| compound | functional | remark | result |
|---|---|---|---|
| trigonal Sm2O2S (0001) on hexagonal WSe2 (0001) | r2SCAN+rVV10 with HSE06 band edges | 4f levels left out | valence band offset ΔE_v (positive if lower in WSe2) -0.956 eV; conduction band offset ΔE_c (positive if lower in WSe2) 1.56 eV |
| tetragonal ScPO4 (100) on tetragonal CuInSe2 (101) | r2SCAN+rVV10 with HSE06 band edges | - | valence band offset ΔE_v (positive if lower in CuInSe2) -3.49 eV; conduction band offset ΔE_c (positive if lower in CuInSe2) 2.48 eV |
| MoSi2-type OsAl2 (001) on cubic BaS (100) | r2SCAN+rVV10 with HSE06 band edges | - | valence band offset ΔE_v (positive if lower in BaS) 2.42 eV; conduction band offset ΔE_c (positive if lower in BaS) 0.393 eV |
| orthorhombic ScAlN2 (110) [wurtzite (10-10)] on cubic PbSe (110), coincidence cell 2 | r2SCAN+rVV10 with HSE06 band edges | - | valence band offset ΔE_v (positive if lower in PbSe) -1.74 eV; conduction band offset ΔE_c (positive if lower in PbSe) 2.16 eV |
| tetragonal BaO2 (110) on marcasite-type OsSb2 (010) | r2SCAN+rVV10 with HSE06 band edges | - | valence band offset ΔE_v (positive if lower in OsSb2) -0.474 eV; conduction band offset ΔE_c (positive if lower in OsSb2) 2.50 eV |
| orthorhombic YF3 (111) on rhombohedral TlBiS2 (10-11) | r2SCAN+rVV10 with HSE06 band edges | - | valence band offset ΔE_v (positive if lower in TlBiS2) -5.71 eV; conduction band offset ΔE_c (positive if lower in TlBiS2) 4.21 eV |
| cubic Ar (110) on tetragonal CuInSe2 (101) | r2SCAN+rVV10 with HSE06 band edges | - | valence band offset ΔE_v (positive if lower in CuInSe2) -5.51 eV; conduction band offset ΔE_c (positive if lower in CuInSe2) 4.16 eV |
| spinel ZnAl2S4 (110) on c-BN (110) | r2SCAN+rVV10 with HSE06 band edges | - | valence band offset ΔE_v (positive if lower in BN) 0.556 eV; conduction band offset ΔE_c (positive if lower in BN) -1.82 eV |